Simulation summary

Q: What does DD-RSH-CAM give for a Si-on-S substitution (Si_{S}) in molybdenite (molybdenum disulfide) (space group P63/mmc)?
A: The (-1/-2) level relative to the valence band maximum is 1.10 eV and the (-1/-2) level's depth below the conduction band minimum is 0.36 eV.

Q: What does DD-RSH-CAM give for a Re-on-Si substitution (Re_{Si}) in sinoite (disilicon dinitride oxide) (remark: spin-orbit coupling matters here, and is left out; less sure for a partly filled d or f shell; the carriers may be the host's own; a charge may not be stable; the host's gap may be too wide)?
A: The (-3/-4) level relative to the valence band maximum is 7.39 eV and the (-3/-4) level's depth below the conduction band minimum is 0.72 eV.

Task: estimate the r2SCAN result for Li on Ga's site next to a vacancy of O in β-Ga2O3 (space group C2/m) (in its lowest form at each charge) (remark: one charge would lose its carrier to a band; not checked against measurements).
Answer: (+2/+1) level relative to the valence band maximum -0.08 eV, shift per unit pressure of the (+2/+1) defect level measured from the valence band edge, ET − EV -10 meV/GPa and pressure derivative of the (+2/+1) level depth below the conduction-band minimum 55 meV/GPa

Task: estimate the HSE06 result for a Si interstitial (Si_{i}) in beta-silicon nitride (most stable geometry for each charge state) (remark: not checked against measurements).
Answer: (+2/+1) level relative to the valence band maximum 2.19 eV, shift per unit pressure of the (+2/+1) defect level measured from the valence band edge, ET − EV 0 meV/GPa and pressure derivative of the (+2/+1) level depth below the conduction-band minimum 13 meV/GPa

Task: estimate the r2SCAN with HSE06 band edges result for a Cu-on-Ga substitution (Cu_{Ga}) in CuAu-ordered GaAlAs2 (space group P-4m2) (ordered alloy) (remark: less sure for a partly filled d or f shell; this method missed its lab check).
Answer: acceptor ionization energy (0/-1) 0.26 eV, (0/-1) level's depth below the conduction band minimum 1.59 eV, (-1/-2) level relative to the valence band maximum 0.89 eV and (-1/-2) level's depth below the conduction band minimum 0.96 eV

Q: What does DD-PBE0 on r2SCAN geometries give for an extra Rh atom in organosilicate low-k glass (SiCOH) with one methyl group bonded to each Si (averaged over the lowest-energy site in each cell) (remark: not checked against measurements; the glass is a bond-switching model; this method may prefer other sites)?
A: The (+2/+1) level relative to the valence band maximum is 2.48 eV and the (+1/0) level relative to the valence band maximum is 4.91 eV.

Q: What does HSE06 give for substitutional Ge on the S site in freestanding 1T-SnS2 monolayer (remark: such values missed their lab check)?
A: The (-1/-2) level relative to the valence band maximum is 2.63 eV, the (-1/-2) level's depth below the conduction band minimum is -0.10 eV and the charge-state transition energy E(-1/-2) on the absolute vacuum scale is -4.81 eV.

Q: What does dielectric-dependent range-separated hybrid r2SCAN give for substitutional Bi on the Se site in a freestanding puckered SnSe monolayer (remark: such values missed their lab check)?
A: The (+1/0) level relative to the valence band maximum is 0.60 eV, the donor ionization energy (+1/0) is 1.59 eV, the charge-state transition energy E(+1/0) on the absolute vacuum scale is -4.48 eV, the acceptor ionization energy (0/-1) is 0.88 eV, the (0/-1) level's depth below the conduction band minimum is 1.31 eV and the charge-state transition energy E(0/-1) on the absolute vacuum scale is -4.21 eV.